Computed values

Task: estimate the DD-PBE0 on HSE06 geometries result for an O monovacancy adjacent to substitutional Zn on the Sn site (V<sub>O</sub>–Zn<sub>Sn</sub>) in rutile SnO<sub>2</sub> (charge +1, spin 1/2, about Cs symmetry, nucleus: Sn with 5 O at 1.95 to 2.04 Å, 3.93 Å from the atom with the most spin) (remark: the isotropic part lacks core polarization).
Answer: isotropic ¹¹⁹Sn hyperfine coupling constant A<sub>iso</sub> 10.6 MHz and axial component b of the tin-119 hyperfine tensor (A∥ = A<sub>iso</sub> + 2b) -0.29 MHz